Simulation summary

With HISS, we obtain for tetragonal ZrRuCoSi2 (I-4m2, tetragonal) a calculated Eg of 0.00 eV. With PET-OMAD-S (machine-learned potential), we obtain for tetragonal LuMo5 (P4/mmm, tetragonal) (-0.5% [100] uniaxial strain) a lowest optical phonon frequency at Γ (imaginary shown as negative) of 75.92 cm-1. With BEEF-vdW, we obtain for ZrTiNbGa (Cmm2) a N(E) within ~0.4 eV of EF of 1.123 states/eV per atom. With rev-vdW-DF2, we obtain for tetragonal Na2CdSiSe4 (I-4, tetragonal) an atomic volume of 28.1 A^3/atom. With HISS, we obtain for D022-MgAl3 (I4/mmm, tetragonal) a N(E) within ~0.2 eV of EF of 0.308 states/eV per atom and a Fermi velocity averaged over the Fermi surface of 14.27 10⁵ m/s. Calculations on SrRuGe3 (I4mm) with PBEsol+DMFT yield a highest long-lived on-site d-electron moment in the paramagnetic (PM) phase of 0.098 μ_B, a max. instantaneous d moment of 1.433 μ_B and a quasi-particle mass in units of the bare band mass of 1.072. With DFT (r2SCAN), we obtain for HgBeZn2S4 (R3m) a me* of 0.20 m_0. With HISS, we obtain for tetragonal RhCu2In (I-4m2, tetragonal) (in the unit cell of RhZn2In) a calculated Eg of 0.00 eV.